Computed values

Sc8Fe2Al (space group C2/m) by r²SCAN => V_zz at the Fe nucleus 2.82 ×10²¹ V/m², asymmetry parameter η of the Fe EFG tensor 0.35, V_zz at the Al nucleus 1.31 ×10²¹ V/m², asymmetry parameter η of the Al EFG tensor 0.30, absolute value of eQV_zz/h at the aluminum nucleus 4.65 MHz, highest nuclear quadrupole resonance frequency of aluminum 1.37 MHz
La8PdAl2 (space group C2/m) by r²SCAN => V_zz at the Pd nucleus -3.71 ×10²¹ V/m², asymmetry parameter η of the Pd EFG tensor 0.50, absolute value of eQV_zz/h at the palladium nucleus 59.2 MHz, highest nuclear quadrupole resonance frequency of palladium 17.0 MHz, V_zz at the Al nucleus -1.24 ×10²¹ V/m², asymmetry parameter η of the Al EFG tensor 0.55
Er3Ru2Ge3 (space group Cmcm) by r²SCAN => V_zz at the Ru nucleus -6.00 ×10²¹ V/m², asymmetry parameter η of the Ru EFG tensor 0.54, absolute value of eQV_zz/h at the ruthenium nucleus 66.8 MHz, highest nuclear quadrupole resonance frequency of ruthenium 19.0 MHz
F5NpTl (space group Immm) by r²SCAN+U => V_zz at the Tl nucleus 6.80 ×10²¹ V/m², asymmetry parameter η of the Tl EFG tensor 0.52
Y4RuAl (space group C2/c) by r²SCAN => V_zz at the Ru nucleus -13.9 ×10²¹ V/m², asymmetry parameter η of the Ru EFG tensor 0.23, absolute value of eQV_zz/h at the ruthenium nucleus 154 MHz, highest nuclear quadrupole resonance frequency of ruthenium 45.9 MHz, V_zz at the Al nucleus 2.33 ×10²¹ V/m², asymmetry parameter η of the Al EFG tensor 0.32
Fe3NiSi (space group P2_13) by r²SCAN => V_zz at the Si nucleus 0.38 ×10²¹ V/m², asymmetry parameter η of the Si EFG tensor 0.00
Zr2TiAg2 (space group Cmmm) by r²SCAN => V_zz at the Zr nucleus -2.31 ×10²¹ V/m², asymmetry parameter η of the Zr EFG tensor 0.39, absolute value of eQV_zz/h at the zirconium nucleus 9.83 MHz, highest nuclear quadrupole resonance frequency of zirconium 2.86 MHz, V_zz at the Ti nucleus -0.37 ×10²¹ V/m², asymmetry parameter η of the Ti EFG tensor 0.61
AsPSiZn (space group Cc) by r²SCAN => V_zz at the Zn nucleus 1.90 ×10²¹ V/m², asymmetry parameter η of the Zn EFG tensor 0.42, absolute value of eQV_zz/h at the zinc nucleus 5.60 MHz, highest nuclear quadrupole resonance frequency of zinc 1.63 MHz, V_zz at the Si nucleus -0.25 ×10²¹ V/m², asymmetry parameter η of the Si EFG tensor 0.83